Calculations on the (100) facet of V₃Ru₅ [Pbam] (slab thickness = 13.0 Å) with r2SCAN+SOC yield a work function of 4.2 eV.

Calculations on a sheet of In7GaSe8 [Cm] (1 layer) with r2SCAN+D3(BJ) yield an energy of formation of -0.6 eV/atom.

Calculations on Sc₄ZnC₂Bi [P-6m2] with hybrid DFT (HSE06) (remark: doubtful: it includes the strain energy of another functional's geometry) yield an energy of formation of -0.6 eV/atom.

With HSE12s, we obtain for Al on the Pt site (Al_Pt) in V₇Pt [Im-3m] (substituted fraction x = 1/4) a density of states within about 0.4 eV of the Fermi level of 0.859 states/eV per atom.

With hybrid DFT (HSE06), we obtain for a thin film exposing the (100) face of NbRh₅ (approx. thickness 8 Å, Mo instead of the outermost Nb) a work function of 4.9 eV.

Calculations on the (100) surface of PtNi4Cu4 [I4/mmm] (7.6 Å film) with HSE03 (remark: doubtful) yield a work function of 4.2 eV.

Calculations on PdRh₃Ni₄As₂P₂ [I4mm] with PET-OMat-S (machine-learned potential) yield a transverse speed of sound in a polycrystal of 2.513 km/s and an elastic Debye temperature of 359.1 K.

With hybrid DFT (HSE06), we obtain for Pt on the Rh site (PtRh) in Ba₂RuRhGe₂ [P-4m2] (substituted fraction x = 1/4) (remark: doubtful: it relaxed to a cell whose proportions differ from the given one's by over 8%) a substitution energy of 0.0 eV.

Calculations on InAlPSb [R3m] with OFR2 yield a calculated band gap of 0.0 eV.

With r2SCAN+SOC, we obtain for the (11-20) facet of LaPd₂Ga [R-3m] (slab thickness = 8.8 Å) a density of states within about 0.2 eV of the Fermi level of 0.642 states/eV per atom.

With DFT (r2SCAN), we obtain for a neutral Ca-on-Ba antisite (CaBa) in BaCaN₄ [C2] (24-atom supercell) a mean outward shift of the defect site's first shell of neighbours of -0.162 Å and a largest shift of a host atom of 0.278 Å.

With DFT (r2SCAN), we obtain for Hf on the Sc site (HfSc) (site 1 of 3) in Y₂Sc₃InN₆ [Pm] (substituted fraction x = 1/6) a calculated widest gap near the Fermi level of 0.755 eV and a calculated gap between filled and empty levels of 0.000 eV.

Calculations on Mn substituting for Sc in Sc6MoO12 [R-3] (1 in 18) with DFT (r2SCAN) yield a net spin moment of the cell of 4 μB and a largest spin moment on one atom of 3.393 μB.

Calculations on KCaBiI₆ [P312] with PET-OMAD-S (machine-learned potential) yield a shear modulus (Hill average) of 4.24 GPa, a Young's modulus (Hill average) of 11.09 GPa, an elastic constant C11 of 19.17 GPa, an elastic constant C12 of 9.41 GPa, an elastic constant C13 of 6.77 GPa and an elastic constant C33 of 9.87 GPa.

With r2SCAN+D3(BJ), we obtain for the (100) facet of Na₃VBr₆ [C2] (slab thickness = 6.7 Å) a net moment of 0.2 μB/atom.

Calculations on a neutral In vacancy defect (VIn) (site 1 of 6) in In₃Se₂S [P3m1] (36-atom supercell) with PBEsol+D3(BJ) (remark: doubtful: the moment doesn't fit the electron count, so bands are partly filled on this k-mesh) yield a net spin moment of the cell of 0.556 μB and a largest spin moment on one atom of 0.088 μB.

With MS1, we obtain for a neutral Si vacancy defect (VSi) in Mg₂LaSi₂ [P4/mmm] (40-atom supercell) a density of states within about 0.4 eV of the Fermi level of 0.311 states/eV per atom.

With rVV10, we obtain for Bi on the Se site (BiSe) (site 4 of 4) in Pt₄SSe₄Te₃ [P1] (substituted fraction x = 1/8) a lattice constant a of 3.942 Å, a lattice constant b of 6.785 Å, a lattice constant c of 11.46 Å, a mean distance from the doped site to its 3 nearest neighbours of 2.797 Å and a change in volume per atom of 1.360 %.

Calculations on NbFe2Pd9 [P4/mmm] with DFT (r2SCAN) (remark: not the ground state) yield a density of states within about 0.4 eV of the Fermi level of 0.642 states/eV per atom, a spin polarisation near the Fermi level of -41.51 % and a largest spin moment on one atom of 3.569 μB.

With HISS, we obtain for the (100) facet of BaPdO₃ [C2/m] (slab thickness = 14.6 Å) an ionization energy of 5.7 eV.

With hybrid DFT (HSE06), we obtain for the (110) facet of Mn₄CuAl₅ [P4/mmm] (slab thickness = 5.8 Å) a density of states within about 0.2 eV of the Fermi level of 0.316 states/eV per atom, a spin polarisation near the Fermi level of -33.28 % and a largest spin moment on one atom of 3.870 μB.

With DFT (r2SCAN), we obtain for the (100) facet of Pt₂AgB [P2₁/m] (slab thickness = 11.2 Å) a surface energy of 1.5 J/m2.

With DFT-PBEsol, we obtain for In on the Ti site (InTi) in calcium fluorotitanate [R-3] (substituted fraction x = 1/4) a calculated widest gap near the Fermi level of 4.750 eV and a calculated gap between filled and empty levels of 0.000 eV.

Calculations on the (11-20) surface of La2AgIn3 [P3m1] (9.8 Å film) with DFT (r2SCAN) yield a work function of 3.7 eV.

Calculations on Ir8Mg5CdSi2 [Amm2] with HSE12s yield a calculated band gap of 0.0 eV.

Calculations on Mg₃CoAu₂ [P4/mmm] with DFT (r2SCAN) (remark: doubtful: the average over energy may be far from the value at the Fermi level itself, and can even change the other way) yield a density of states within about 0.4 eV of the Fermi level of 0.501 states/eV per atom.

Calculations on Fe₂Ru₃Co₄Ni [Pm] with TPSS yield a net moment of 1.1 μB/atom.

With optB88-vdW, we obtain for Sr₂AgGa₄Ge₃ [C222] a density of states within about 0.4 eV of the Fermi level of 0.316 states/eV per atom.

With HISS+SOC, we obtain for a (100) film of ScZrIn (about 8 Å thick) a work function of 3.0 eV.

Calculations on Al on the Ge site (AlGe) in Cr₂CoGe [F-43m] (substituted fraction x = 1/8) with SOGGA (remark: doubtful) yield a density of states within about 0.4 eV of the Fermi level of 0.965 states/eV per atom, a spin polarisation near the Fermi level of 67.50 %, a net spin moment of the cell of 7.319 μB and a largest spin moment on one atom of 1.692 μB.

With hybrid DFT (HSE06), we obtain for SnGe₄S₂Te₃ [Cm] a lattice constant a of 7.647 Å, a lattice constant b of 4.091 Å and a lattice constant c of 16.62 Å.

With DFT-PBEsol, we obtain for Cu on the Ag site (CuAg) (site 1 of 2) in Ag₆InSb [P-6m2] (substituted fraction x = 1/18) a density of states within about 0.4 eV of the Fermi level of 0.293 states/eV per atom.